nickel silicide (NiSi) (Pnma), substitutional Pd impurity at the Ni site | LAK + defect scattering theory (remark: not checked against measurements) | direction-averaged residual resistivity per atomic percent in the dilute limit: 1.03 μΩ cm per at.%